Computed values

[AM05] Pb2SiGeO8 (space group Pm): volume = 11.6 Å^3/atom
[RPBE] Mo2TeS3, sheet: electron effective mass m* = 0.63 m_0
[GGA-PBE] zirconium titanium silicide ZrTiSi4 (space group Amm2), (010) facet, 7.2 Å thick layer (remark: doubtful: it includes the strain energy of another functional's geometry): E_surf = 1.92 J/m²
[PBE+D3(BJ)] MgZnO2 (space group P3m1), neutral Cu interstitial, 36-atom cell, from the pure elements (remark: doubtful: it includes the strain energy of another functional's geometry): formation energy = 3.87 eV